First-principles data

| formula | space group | case | method | remark | result |
|---|---|---|---|---|---|
| rutile (titanium dioxide) | - | Cr-on-Ti substitution (Cr(Ti)), net magnetization 0 μB (q = +2), 1 μB (q = +1) | HISS | a lower electronic state was found; depends on the cell's size; such values missed their lab check | energy released on relaxing charge state +2 from the equilibrium geometry of charge state +1 to its own 1.38 eV; Huang-Rhys parameter for charge state +2, from the relaxed geometry of charge state +1 34; ħω_eff, charge state q = +2, along the +2/+1 configuration coordinate 36 meV; energy released on relaxing charge state +1 from the equilibrium geometry of charge state +2 to its own 1.26 eV; Huang-Rhys parameter for charge state +1, from the relaxed geometry of charge state +2 51; ħω_eff, charge state q = +1, along the +2/+1 configuration coordinate 21 meV |
| cubic yttria | - | Ca-H pair (Ca(Y)–H(i)), charge -1, spin 1/2, on the Y site with 6 O at a mean 2.28 Å, about C1 symmetry, nucleus: O with 1 H at 2.09 Å, 3 Y at 2.24 to 2.32 Å and 1 Ca at 2.38 Å, 2.09 Å from the atom with the most spin | HSE06 | this charge is never the stable one | ¹⁷O A-tensor eigenvalue of smallest magnitude -15.0 MHz; intermediate-magnitude principal value of the ¹⁷O hyperfine tensor -15.5 MHz; principal component of A(¹⁷O) with the largest absolute value -115 MHz; core spin-polarisation contribution to A_iso(¹⁷O) 28.6 MHz |
| the reaction Hf(NH2)I3* → Hf(HI)(NH)I2* on Hf/N-terminated HfN(100) | - | - | harmonic transition-state theory on optB88-vdW//rev-vdW-DF2 | the same calculation in rev-vdW-DF2 missed its lab check on barriers | log10 of the forward rate constant in s⁻¹ at 200 °C -14.0; log10 of the forward rate constant in s⁻¹ at 300 °C -9.0; log10 of the forward rate constant in s⁻¹ at 400 °C -5.5; lg(k_rev/s⁻¹) at 300 °C 8.7 |
| Si in the core of the Σ5 (001) CSL twist boundary in bcc W | - | solute in place of W, solute density per area 1.0 nm⁻² | PBEsol + spin-orbit coupling + Landauer transport | the same calculation in r2SCAN missed its lab check on pure metals' clean boundaries; may not be converged | ΔRA relative to the clean boundary -0.23 fΩ m²; specific resistance 2.02 fΩ m²; average reflection probability R 62.2 %; G/A (Landauer) 0.3084 ×10¹⁵ S/m² |
| aqueous conversion of [Mo(C4H4O6)(H2O)3]⁺ (octahedral, quartet, ligand bound by 1 alcohol OH and 2 carboxyl O, protonated at alcohol O and coordinated alcohol O) to [Mo(C4H4O6)(H2O)4]⁺ (octahedral, quartet, ligand bound by 1 alcohol O and 1 carboxyl O, protonated at alcohol O and carboxyl O) | - | balanced by liquid water; ligand, in any protonation state: L-tartrate | LC-ωPBE-D3(BJ)/SMD//B3LYP-D4 with no outer waters | not checked against measurements | ΔG°(25 °C) 10.4 kJ mol⁻¹ |
| monoclinic HfO2(001) slab supported on non-crystalline SiO2 | - | O vacancy (charge 0; 2.5 Å into the monoclinic HfO2 from the interface; nearest its centre are Hf at 2.0 Å, Hf at 2.2 Å and Hf at 2.2 Å) in a stack | PBEsol on HSE06 geometries | atoms' shifts narrowly missed their lab check; one small model of the interface | defect-induced O 1s core-level binding energy shift (initial-state approximation, mean of 2 atoms at 2.6 Å from the defect centre, higher-valued of 2 groups there) 0.17 eV; defect-induced O 1s XPS binding energy shift in the initial-state approximation for the one atom of the lower-valued of 2 types located 2.9 Å from the center of the defect -0.04 eV; initial-state O 1s BE shift due to the defect for the atom with the higher of 2 distinct values 2.9 Å from its center 0.02 eV; initial-state O 1s binding energy shift due to the defect, for a single atom 3.1 Å from the defect centre -0.01 eV; average initial-state O 1s BE shift due to the defect for 2 atoms 3.4 Å from its center -0.04 eV; defect-induced O 1s XPS binding energy shift in the initial-state approximation for the one atom of the lower-valued of 2 types located 3.7 Å from the center of the defect -0.04 eV |
| titanium nitride | Fm-3m | ordered C-for-N substitution (1 per 8 N sites), neutral Ti8N7C cell of symmetry Fm-3m, in tension along [100], other stresses relaxed | r2SCAN | - | transverse strain ε_⊥ orthogonal to [010] and the load under an applied tensile strain of 15% -2.2 %; transverse strain ε_⊥ orthogonal to [010] and the load under an applied tensile strain of 17.5% -2.5 %; transverse strain ε_⊥ orthogonal to [010] and the load under an applied tensile strain of 20% -2.8 % |
| alpha-cristobalite SiO2 (101) surface bearing 4.9 F per square nanometre | - | ligand transfer F* + HCOOH → HCOO* + HF, which hands HCOO to a top Si atom (originally bonded to 3 O and 1 F), 1.63 nm^2 surface supercell | RPBE//r2SCAN+rVV10 | r2SCAN+rVV10 missed its lab check on barriers | E(TS) − E(adsorbed state) 0.96 eV; apparent activation barrier relative to the separated reactants 1.02 eV; reverse activation energy from the adsorbed products 0.41 eV; max_(i<j) (E_j − E_i) along the reaction path, including desorption 1.02 eV |
| amorphous indium-zinc oxide (1:5 In:Zn) | - | O atom (bonded to 2 In and 2 Zn; 3.12 Å from the defect) at two interstitial H from a split H2 (charge 0; as one H on metal and a hydroxyl; the metals nearest to either H are Zn at 1.7 Å, Zn at 1.7 Å, Zn at 2.3 Å, Zn at 2.4 Å and Zn at 2.6 Å) | r2SCAN | not checked against measurements; a learned potential made the glass; with the core hole its sign may differ | initial-state oxygen 1s core-electron binding energy minus its mean value in the film without defects 0.04 eV; initial-state chemical shift of the O 1s XPS binding energy from the same atom's defect-free value 0.25 eV |
| Si2N2O | Cmc21 | Fe on Si's site, net spin 3 μB at charge +1 and 4 μB at charge 0 | r2SCAN | the spin is unsure; from an extrapolated curve; such values missed their lab check | energy released on relaxing charge state +1 from the equilibrium geometry of charge state 0 to its own 0.61 eV; Huang-Rhys parameter for charge state +1, from the relaxed geometry of charge state 0 9.6 |
| amorphous In-Ga-Zn oxide (In:Ga:Zn = 3:2:1) | - | In atom (neighbours O at 2.14, 2.18, 2.20, 2.21, 2.27 and 2.27 Å; nearest metal Ga at 2.99 Å), defect-free, quenched sample 7 | HSE06 ΔSCF on r2SCAN geometries | not checked against measurements; a learned potential made the glass | In 3d XPS binding energy shift vs. the mean over In atoms in the defect-free film -0.25 eV |
| the gas-phase dissociation La(vinyl)3⁻ → La(vinyl)2 + C2H3⁻ | - | - | ωB97M-V//ωB97X-D3(BJ) | not checked against measurements | energy of dissociation at 0 K 3.06 eV |